First-principles data

Task: estimate the DFT (r2SCAN) result for an O atom (bonded to 4 Zn; 3.79 Å from the defect) at an O vacancy holding one H (charge +1; as H on metal; the missing O was bonded to 4 Zn; nearest metals Zn at 1.9 Å, Zn at 2.0 Å, Zn at 2.0 Å, Zn at 3.0 Å and Zn at 3.5 Å) in amorphous indium zinc oxide with an atomic In:Zn ratio of 1:3 (remark: not checked against measurements; a learned potential made the glass; without the cell's charged background, about 0.2 eV higher per unit of positive charge; with the core hole its sign may differ).
Answer: ΔEB(O 1s, initial state) with respect to the pristine-film O average 0.40 eV and ΔEB(O 1s, initial state) with respect to the same site in the defect-free cell 0.17 eV

Task: estimate the DFT (r2SCAN) result for an O atom (bonded to 1 In and 3 Zn; 3.64 Å from the defect) at an O vacancy (charge +2; the missing O was bonded to 4 Zn; nearest metals Zn at 2.1 Å, Zn at 2.4 Å, Zn at 2.5 Å, Zn at 3.1 Å and Zn at 3.2 Å) in amorphous indium zinc oxide with an atomic In:Zn ratio of 1:5 (remark: not checked against measurements; a learned potential made the glass; includes a lasting rearrangement of the glass; without the cell's charged background, about 0.2 eV higher per unit of positive charge; with the core hole its sign may differ).
Answer: ΔEB(O 1s, initial state) with respect to the pristine-film O average 0.42 eV and ΔEB(O 1s, initial state) with respect to the same site in the defect-free cell 0.69 eV

Task: estimate the DFT (r2SCAN) result for an O atom (bonded to 2 In and 1 Ga; 3.08 Å from the defect) at an O vacancy (charge +2; the missing O was bonded to 3 In and 1 Ga; nearest metals In at 2.4 Å, In at 2.4 Å, Ga at 2.5 Å, In at 2.6 Å and Ga at 3.1 Å) in amorphous indium gallium oxide with an atomic In:Ga ratio of 1:1 (remark: not checked against measurements; a learned potential made the glass; includes a lasting rearrangement of the glass; without the cell's charged background, about 0.2 eV higher per unit of positive charge; with the core hole its sign may differ).
Answer: ΔEB(O 1s, initial state) with respect to the pristine-film O average 0.47 eV and ΔEB(O 1s, initial state) with respect to the same site in the defect-free cell 0.25 eV

Q: What does DFT (r2SCAN) give for an O atom (bonded to 2 In and 1 Ga; to 3 In and 1 Ga without the defect; 2.89 Å from the defect) at interstitial H (charge +1; as a hydroxyl; nearest metals Ga at 2.4 Å, In at 2.5 Å, In at 2.8 Å, In at 2.9 Å and In at 3.0 Å) in In-Ga-Zn oxide (amorphous, 3:2:1 metal atomic ratio) (remark: not checked against measurements; a learned potential made the glass; without the cell's charged background, about 0.2 eV higher per unit of positive charge; with the core hole its sign may differ)?
A: The ΔEB(O 1s, initial state) with respect to the pristine-film O average is 0.14 eV and the ΔEB(O 1s, initial state) with respect to the same site in the defect-free cell is 0.12 eV.

Q: What does DFT (r2SCAN) give for an O atom (bonded to 2 Ga and 1 Zn; 3.86 Å from the defect) at interstitial H (charge -1; as a hydroxyl; nearest metals Zn at 2.5 Å, Zn at 2.5 Å, Zn at 3.3 Å, Zn at 3.4 Å and Zn at 3.6 Å) in amorphous gallium zinc oxide with an atomic Ga:Zn ratio of 1:5 (remark: not checked against measurements; a learned potential made the glass; it may ionize in a larger cell; metals trap two of the electrons, and in HSE06 such forms are almost never as stable as charge +1; without the cell's charged background, about 0.2 eV higher per unit of positive charge; with the core hole its sign may differ)?
A: The ΔEB(O 1s, initial state) with respect to the pristine-film O average is 0.21 eV and the ΔEB(O 1s, initial state) with respect to the same site in the defect-free cell is -0.10 eV.

Q: What does DFT (r2SCAN) give for an O atom (bonded to 1 In, 1 Ga and 1 Zn; 3.41 Å from the defect) at interstitial H (charge +1; as a hydroxyl; nearest metals Zn at 2.6 Å, In at 2.6 Å, In at 2.7 Å, Zn at 2.9 Å and Ga at 3.2 Å) in melt-quenched amorphous InGaZnO4 (quench rate 270 K/ps) (remark: not checked against measurements; a learned potential made the glass; includes a lasting rearrangement of the glass; without the cell's charged background, about 0.2 eV higher per unit of positive charge; with the core hole its sign may differ)?
A: The ΔEB(O 1s, initial state) with respect to the pristine-film O average is -0.11 eV and the ΔEB(O 1s, initial state) with respect to the same site in the defect-free cell is 0.17 eV.

Q: What does DFT (r2SCAN) give for an O atom (bonded to 1 In, 1 Ga and 2 Zn; 2.26 Å from the defect) at interstitial H (charge -1; as a hydroxyl; nearest metals Zn at 2.4 Å, Zn at 2.4 Å, Ga at 2.8 Å, In at 2.9 Å and Ga at 3.0 Å) in In-Ga-Zn oxide (amorphous, 2:1:1 metal atomic ratio) (remark: not checked against measurements; a learned potential made the glass; it may ionize in a larger cell; metals trap two of the electrons, and in HSE06 such forms are almost never as stable as charge +1; without the cell's charged background, about 0.2 eV higher per unit of positive charge; with the core hole its sign may differ)?
A: The ΔEB(O 1s, initial state) with respect to the pristine-film O average is -0.05 eV and the ΔEB(O 1s, initial state) with respect to the same site in the defect-free cell is 0.04 eV.

Task: estimate the DFT (r2SCAN) result for an O atom (bonded to 4 In; 3.23 Å from the defect) at two interstitial H from a split H2 (charge 0; as one H on metal and a hydroxyl; the metals nearest to either H are In at 1.8 Å, Zn at 2.3 Å, In at 2.6 Å, In at 2.8 Å and In at 3.2 Å) in amorphous indium zinc oxide with an atomic In:Zn ratio of 5:1 (remark: not checked against measurements; a learned potential made the glass; with the core hole its sign may differ).
Answer: ΔEB(O 1s, initial state) with respect to the pristine-film O average -0.17 eV and ΔEB(O 1s, initial state) with respect to the same site in the defect-free cell -0.02 eV

Q: What does DFT (r2SCAN) give for an O atom (bonded to 2 In and 1 Ga; to 2 In and 2 Ga without the defect; 2.51 Å from the defect) at an O vacancy with one H 3.5 Å away (charge -1; as H on metal; the missing O was bonded to 2 In and 1 Ga; the metals nearest to the vacant site are In at 1.7 Å, In at 1.8 Å, In at 2.1 Å, In at 3.0 Å and In at 3.6 Å) in In-Ga-Zn oxide (amorphous, 4:1:1 metal atomic ratio) (remark: not checked against measurements; a learned potential made the glass; it may ionize in a larger cell; metals trap two of the electrons, and in HSE06 such forms are almost never as stable as charge +1; without the cell's charged background, about 0.2 eV higher per unit of positive charge; with the core hole its sign may differ)?
A: The ΔEB(O 1s, initial state) with respect to the pristine-film O average is -0.42 eV and the ΔEB(O 1s, initial state) with respect to the same site in the defect-free cell is -0.35 eV.

Task: estimate the DFT (r2SCAN) result for an O atom (bonded to 3 In and 1 Zn; 3.23 Å from the defect) at an O vacancy holding one H (charge -1; as H on metal; the missing O was bonded to 4 In; nearest metals In at 2.0 Å, In at 2.5 Å, In at 2.5 Å, Ga at 2.7 Å and In at 3.2 Å) in In-Ga-Zn oxide (amorphous, 10:1:1 metal atomic ratio) (remark: not checked against measurements; a learned potential made the glass; it may ionize in a larger cell; metals trap two of the electrons, and in HSE06 such forms are almost never as stable as charge +1; includes a lasting rearrangement of the glass; without the cell's charged background, about 0.2 eV higher per unit of positive charge; with the core hole its sign may differ).
Answer: ΔEB(O 1s, initial state) with respect to the pristine-film O average 0.06 eV and ΔEB(O 1s, initial state) with respect to the same site in the defect-free cell 0.09 eV

Q: What does DFT (r2SCAN) give for an O atom (neighbours Ga at 1.87 Å (which has 4 O), Zn at 1.90 Å (3 O), Zn at 1.97 Å (4 O), Zn at 2.15 Å (4 O); 2.75 Å from the defect) at an O vacancy (charge +2; the missing O was bonded to 4 Zn; nearest metals Zn at 2.3 Å, Zn at 2.5 Å, Zn at 2.7 Å, Zn at 2.7 Å and Ga at 3.3 Å) in amorphous gallium zinc oxide with an atomic Ga:Zn ratio of 1:1 (remark: not checked against measurements; a learned potential made the glass; without the cell's charged background, about 0.2 eV higher per unit of positive charge; with the core hole its sign may differ)?
A: The ΔEB(O 1s, initial state) with respect to the pristine-film O average is 0.74 eV and the ΔEB(O 1s, initial state) with respect to the same site in the defect-free cell is 0.82 eV.

Q: What does DFT (r2SCAN) give for an O atom (bonded to 2 In and 2 Ga; 2.30 Å from the defect) at an O vacancy holding one H (charge +1; as H on metal; the missing O was bonded to 1 In and 3 Ga; nearest metals Ga at 1.9 Å, Ga at 1.9 Å, Ga at 2.2 Å, In at 2.3 Å and Ga at 3.4 Å) in amorphous indium gallium oxide with an atomic In:Ga ratio of 1:2 (remark: not checked against measurements; a learned potential made the glass; without the cell's charged background, about 0.2 eV higher per unit of positive charge; with the core hole its sign may differ)?
A: The ΔEB(O 1s, initial state) with respect to the pristine-film O average is 0.20 eV and the ΔEB(O 1s, initial state) with respect to the same site in the defect-free cell is 0.30 eV.

Task: estimate the DFT (r2SCAN) result for an O atom (bonded to 4 In; 3.88 Å from the defect) at an O vacancy with one H 2.1 Å away (charge -1; as H on metal; the missing O was bonded to 3 In; the metals nearest to the vacant site are In at 1.6 Å, In at 1.8 Å, In at 2.1 Å, In at 3.6 Å and In at 3.8 Å) in amorphous-phase In2O3 (remark: not checked against measurements; a learned potential made the glass; it may ionize in a larger cell; metals trap two of the electrons, and in HSE06 such forms are almost never as stable as charge +1; without the cell's charged background, about 0.2 eV higher per unit of positive charge; with the core hole its sign may differ).
Answer: ΔEB(O 1s, initial state) with respect to the pristine-film O average 0.02 eV and ΔEB(O 1s, initial state) with respect to the same site in the defect-free cell -0.01 eV

Task: estimate the DFT (r2SCAN) result for an O atom (bonded to 1 In, 2 Ga and 1 Zn; to 1 In and 2 Ga without the defect; 2.65 Å from the defect) at an O vacancy with one H 2.6 Å away (charge -1; as H on metal; the missing O was bonded to 1 In and 2 Ga; the metals nearest to the vacant site are Ga at 1.4 Å, In at 1.9 Å, Ga at 2.1 Å, Zn at 3.1 Å and Ga at 3.4 Å) in In-Ga-Zn oxide (amorphous, 1:4:1 metal atomic ratio) (remark: not checked against measurements; a learned potential made the glass; metals trap two of the electrons, and in HSE06 such forms are almost never as stable as charge +1; without the cell's charged background, about 0.2 eV higher per unit of positive charge; with the core hole its sign may differ).
Answer: ΔEB(O 1s, initial state) with respect to the pristine-film O average -0.05 eV and ΔEB(O 1s, initial state) with respect to the same site in the defect-free cell 0.13 eV

Q: What does DFT (r2SCAN) give for an O atom (bonded to 2 In and 1 Zn; 3.90 Å from the defect) at an O vacancy (charge 0; the missing O was bonded to 1 In, 1 Ga and 1 Zn; nearest metals Ga at 1.4 Å, Zn at 1.6 Å, In at 2.1 Å, Zn at 3.3 Å and Zn at 3.4 Å) in amorphous In-Ga-Zn oxide (In:Ga:Zn = 5:1:3) (remark: not checked against measurements; a learned potential made the glass; with the core hole its sign may differ)?
A: The ΔEB(O 1s, initial state) with respect to the pristine-film O average is -0.08 eV and the ΔEB(O 1s, initial state) with respect to the same site in the defect-free cell is -0.01 eV.

Task: estimate the DFT (r2SCAN) result for an O atom (bonded to 1 In, 1 Ga and 1 Zn; 3.71 Å from the defect) at interstitial H (charge -1; as a hydroxyl; nearest metals Ga at 2.5 Å, Zn at 2.6 Å, Zn at 2.6 Å, Zn at 2.9 Å and Ga at 2.9 Å) in In-Ga-Zn oxide (amorphous, 1:1:4 metal atomic ratio) (remark: not checked against measurements; a learned potential made the glass; it may ionize in a larger cell; metals trap two of the electrons, and in HSE06 such forms are almost never as stable as charge +1; without the cell's charged background, about 0.2 eV higher per unit of positive charge; with the core hole its sign may differ).
Answer: ΔEB(O 1s, initial state) with respect to the pristine-film O average -0.30 eV and ΔEB(O 1s, initial state) with respect to the same site in the defect-free cell -0.02 eV

Q: What does DFT (r2SCAN) give for an O atom (neighbours Ga at 1.89 Å (which has 3 O), Zn at 1.91 Å (4 O), Zn at 2.01 Å (4 O); 3.41 Å from the defect) at an O vacancy holding one H (charge -1; as H on metal; the missing O was bonded to 1 Ga and 3 Zn; nearest metals Ga at 1.7 Å, Zn at 1.9 Å, Zn at 2.1 Å, Zn at 2.3 Å and Ga at 3.5 Å) in amorphous gallium zinc oxide with an atomic Ga:Zn ratio of 1:2 (remark: not checked against measurements; a learned potential made the glass; metals trap two of the electrons, and in HSE06 such forms are almost never as stable as charge +1; without the cell's charged background, about 0.2 eV higher per unit of positive charge; with the core hole its sign may differ)?
A: The ΔEB(O 1s, initial state) with respect to the pristine-film O average is -0.48 eV and the ΔEB(O 1s, initial state) with respect to the same site in the defect-free cell is -0.58 eV.

Task: estimate the DFT (r2SCAN) result for an O atom (bonded to 2 In and 1 Zn; 3.24 Å from the defect) at an O vacancy (charge +2; the missing O was bonded to 2 In and 2 Zn; nearest metals Zn at 1.9 Å, In at 1.9 Å, Zn at 2.0 Å, In at 2.5 Å and Zn at 3.0 Å) in amorphous In-Zn oxide (In:Zn = 1:2) (remark: not checked against measurements; a learned potential made the glass; without the cell's charged background, about 0.2 eV higher per unit of positive charge; with the core hole its sign may differ).
Answer: ΔEB(O 1s, initial state) with respect to the pristine-film O average 0.13 eV and ΔEB(O 1s, initial state) with respect to the same site in the defect-free cell 0.22 eV

Q: What does DFT (r2SCAN) give for an O atom (bonded to 1 Ga and 3 Zn; 3.55 Å from the defect) at an O vacancy with one H 4.2 Å away (charge -1; as H on metal; the missing O was bonded to 2 In and 2 Ga; the metals nearest to the vacant site are In at 1.6 Å, Zn at 1.8 Å, Ga at 1.9 Å, Ga at 3.1 Å and Ga at 3.6 Å) in In-Ga-Zn oxide (amorphous, 2:3:1 metal atomic ratio) (remark: not checked against measurements; a learned potential made the glass; it may ionize in a larger cell; metals trap two of the electrons, and in HSE06 such forms are almost never as stable as charge +1; without the cell's charged background, about 0.2 eV higher per unit of positive charge; with the core hole its sign may differ)?
A: The ΔEB(O 1s, initial state) with respect to the pristine-film O average is 0.46 eV and the ΔEB(O 1s, initial state) with respect to the same site in the defect-free cell is 0.03 eV.

Task: estimate the DFT (r2SCAN) result for an O atom (bonded to 3 Ga; 2.23 Å from the defect) at interstitial H (charge -1; as a hydroxyl; nearest metals Ga at 2.5 Å, In at 2.7 Å, Ga at 2.7 Å, Ga at 2.9 Å and Ga at 2.9 Å) in amorphous indium gallium oxide with an atomic In:Ga ratio of 1:5 (remark: not checked against measurements; a learned potential made the glass; metals trap two of the electrons, and in HSE06 such forms are almost never as stable as charge +1; without the cell's charged background, about 0.2 eV higher per unit of positive charge; with the core hole its sign may differ).
Answer: ΔEB(O 1s, initial state) with respect to the pristine-film O average 0.18 eV and ΔEB(O 1s, initial state) with respect to the same site in the defect-free cell 0.11 eV

Q: What does DFT (r2SCAN) give for an O atom (bonded to 3 Ga; 3.81 Å from the defect) at an O vacancy (charge +2; the missing O was bonded to 3 Ga; nearest metals Ga at 1.6 Å, Ga at 2.0 Å, Ga at 2.1 Å, Ga at 3.6 Å and Ga at 3.6 Å) in amorphous Ga2O3 (remark: not checked against measurements; a learned potential made the glass; includes a lasting rearrangement of the glass; without the cell's charged background, about 0.2 eV higher per unit of positive charge; with the core hole its sign may differ)?
A: The ΔEB(O 1s, initial state) with respect to the pristine-film O average is 0.41 eV and the ΔEB(O 1s, initial state) with respect to the same site in the defect-free cell is 0.65 eV.

Q: What does DFT (r2SCAN) give for an O atom (bonded to 4 In; 3.32 Å from the defect) at an O vacancy with one H 4.0 Å away (charge -1; as H on metal; the missing O was bonded to 2 In and 2 Zn; the metals nearest to the vacant site are Ga at 1.6 Å, In at 1.6 Å, Zn at 2.1 Å, Ga at 3.2 Å and Zn at 3.4 Å) in In-Ga-Zn oxide (amorphous, 3:1:1 metal atomic ratio) (remark: not checked against measurements; a learned potential made the glass; it may ionize in a larger cell; metals trap two of the electrons, and in HSE06 such forms are almost never as stable as charge +1; without the cell's charged background, about 0.2 eV higher per unit of positive charge; with the core hole its sign may differ)?
A: The ΔEB(O 1s, initial state) with respect to the pristine-film O average is -0.02 eV and the ΔEB(O 1s, initial state) with respect to the same site in the defect-free cell is -0.28 eV.

Task: estimate the DFT (r2SCAN) result for an O atom (bonded to 4 Zn; 3.72 Å from the defect) at an O vacancy (charge +2; the missing O was bonded to 2 Ga and 1 Zn; nearest metals Zn at 2.6 Å, Ga at 2.9 Å, Ga at 3.0 Å, Zn at 3.1 Å and Zn at 3.2 Å) in In-Ga-Zn oxide (amorphous, 1:1:2 metal atomic ratio) (remark: not checked against measurements; a learned potential made the glass; includes a lasting rearrangement of the glass; without the cell's charged background, about 0.2 eV higher per unit of positive charge; with the core hole its sign may differ).
Answer: ΔEB(O 1s, initial state) with respect to the pristine-film O average -0.27 eV and ΔEB(O 1s, initial state) with respect to the same site in the defect-free cell 0.01 eV

Q: What does DFT (r2SCAN) give for an O atom (bonded to 1 In and 2 Zn; to 2 In and 2 Zn without the defect; 3.04 Å from the defect) at an O vacancy holding one H (charge -1; as H on metal; the missing O was bonded to 3 In and 1 Zn; nearest metals In at 2.0 Å, In at 2.0 Å, Zn at 2.3 Å, In at 2.7 Å and Zn at 3.2 Å) in In-Ga-Zn oxide (amorphous, 4:2:3 metal atomic ratio) (remark: not checked against measurements; a learned potential made the glass; it may ionize in a larger cell; metals trap two of the electrons, and in HSE06 such forms are almost never as stable as charge +1; without the cell's charged background, about 0.2 eV higher per unit of positive charge; with the core hole its sign may differ)?
A: The ΔEB(O 1s, initial state) with respect to the pristine-film O average is -0.42 eV and the ΔEB(O 1s, initial state) with respect to the same site in the defect-free cell is 0.12 eV.